DFT results

formula; system; method; number of vacant N sites left; number of vacant Si sites left; number of atoms left out of place (interstitial, shifted or on another element's site); number of atoms that took a like atom's site; final distance of the struck atom from its site [Å]
Si3N4; primary knock-on nitrogen atom, β-Si3N4 structure, PKA off the threefold axes with 3 Si neighbors, 182-atom supercell, 0 K, recoil direction ~3° from [11-20] and 60° from the direction to a bonded neighbor, impact parameter 1.4 Å with the N atom 2.5 Å ahead, single trajectory, PKA energy 24.8 eV; r²SCAN molecular dynamics; 1; 0.00; 2; 0.00; 4.6